Calculated properties

An atomically thin sheet of indium monoselenide (bilayer, 0° twist, Se at the hollow site) was studied in HSEsol, where its computed bandgap energy equals 1.7 eV.
Within revPBE+D3(BJ), Ga3AsSb2 [P3m1, no. 156] (remark: doubtful) is found to have a density of states within about 0.4 eV of the Fermi energy of 0.049 states/eV per atom.
Within PET-OMat-S (machine-learned potential), HfZrTi2Si4 [P-1, no. 2] (periodic 2/2 multilayer) is found to have a volume of 16 Å3/atom.
Ag2TaNbO6 [R32, no. 155] (periodic 2/2 multilayer) was studied in DFT-r2SCAN, where its formation enthalpy equals -2.2 eV per atom.